Computed values

Task: estimate the PBEsol result for tantalum pentoxide [Cmmm] (+1.5% axial strain along [010] at fixed cross-section) (remark: doubtful).
Answer: electron band mass 0.40 m₀